DFT results

Within transition-state theory on rev-vdW-DF2//r2SCAN+rVV10, the reaction Hf(NMe2)4 → HfC8H24N4(H)* (in which the surface's O-H bond parts, with what it took from the surface in brackets; Hf(NMe2)4 = tetrakis(dimethylamido)hafnium) at a full inhibitor layer of octylphosphonic acid (bound by OctPO3H2 + OH* → PC8H17O3* + H* + H2O; 5.0 per nm²) on amorphous HfO$_2$ with 6.7 OH/nm² (1.19 nm² slab cell, gas phase at 10 Pa) (remark: not checked against measurements; from a constrained structure, not a true saddle; one patch of a glass that a learned potential made; the final products' energy is unknown; the reference layer relaxed to a lower form; with estimated vibrations) is found to have a log10 of the net rate per site in s⁻¹ at 150 °C, ignoring competing reactions of -127.1, a log10 of the net rate per site in s⁻¹ at 250 °C, ignoring competing reactions of -103.9 and a log10 of the net rate per site in s⁻¹ at 350 °C, ignoring competing reactions of -88.0.